According to r2SCAN+U, Co2PaO6 (P-31m) has an electrons per atom (filled shells, O 2p) of 4.7 and a band centre from the valence band top (filled shells, O 2p) of -3.13 eV.

At the r2SCAN meta-GGA level, ScHfCu2Ge2 (P3m1) shows a states at the Fermi level of 0.38 per eV per atom.

At the r2SCAN meta-GGA level, ScNb4S8 (P63/mmc) shows a mean interband ε2 from 800 to 2500 nm of 1.9.

At the r2SCAN+rVV10 level, monoclinic AgV4S8 (Pm, No. 6) shows a mean Bader charge (Ag) of 0.47 e, a mean Bader charge (V) of 1.49 e and a mean Bader charge (S) of -0.81 e.

According to r2SCAN meta-GGA, Ba2Zn6Sn3 (P-62m) has a states at Fermi level with spin-orbit coupling of 0.24 per eV per atom.

According to r2SCAN+rVV10, rhombohedral Ti2Te3 (R-3c, No. 167) has a formation energy of -0.84 eV/atom.

At the r2SCAN meta-GGA level, Na3Sc(BO3)2 (P21/c) shows a distance to the next valence band of 0.00 eV.

According to r2SCAN meta-GGA, tetragonal TaPd12In3 (P4/mmm, No. 123) has a mean interband ε2 from 800 to 2500 nm of 37.

According to r2SCAN meta-GGA, monoclinic LaMoBO6 (P2_1/c, No. 14) has an elastic constant (C44) of 52.6 GPa, an elastic constant (C55) of 30.2 GPa, an elastic constant (C66) of 23.6 GPa, an elastic constant (C15) of -7.4 GPa, an elastic constant (C25) of -5.8 GPa and an elastic constant (C35) of 5.6 GPa.

According to r2SCAN+U shifted to the HSE06 gap, monoclinic Li5NiMn2O8 (C2/m, No. 12) has an onset of direct absorption at 1 per μm of 3.03 eV, a calculated onset above band gap of 0.33 eV, an onset of direct absorption at 10 per μm of 3.21 eV, a direct absorption at 589 nm of 0.00 per μm and an efficiency of an ideal solar cell 0.5 μm thick by direct absorption of 3.6 %.

At the r2SCAN meta-GGA level, tetragonal ScAlGe2 (I4/mmm, No. 139) shows a states at the Fermi level per eV per atom of its element (Sc 3d) of 0.39, a states at the Fermi level per eV per atom of its element (Al 3p) of 0.12, a states at the Fermi level per eV per atom of its element (Ge 4s) of 0.046 and a states at the Fermi level per eV per atom of its element (Ge 4p) of 0.22.

At the r2SCAN meta-GGA level, monoclinic Zn6Ga5Al (C2/m, No. 12) shows a field gradient Vzz (Al) of -2.46 ×10²¹ V/m², a field gradient's asymmetry (Al) of 0.08, a quadrupole coupling size (Al) of 8.73 MHz and a highest NQR line (Al) of 2.61 MHz.